Simulation summary

Formula	Theory	Remark	Rate per path of descending the step by a hop (25 °C) [s⁻¹]	Rate per path of descending the step by a hop (100 °C) [s⁻¹]	Rate per path of descending the step by a hop (250 °C) [s⁻¹]	Rate per path of descending the step by a hop (400 °C) [s⁻¹]
single Co adatom at a close-packed step on vicinal Rh(100)	transition-state theory on RPBE with PBEsol's prefactor	the same calculation in r2SCAN+rVV10 missed its lab check on barriers	2.8e-05	0.077	640	96000
one Ti adatom at the A step of Mg(0001), the step with a square microfacet	transition-state theory on r²SCAN+rVV10	this method missed its lab check on barriers; the search for paths was incomplete; the adatom is metastable, as it's lower once it enters or rearranges the surface; a saddle lies slightly off the traced path	1800	130000	1.6e+07	2.4e+08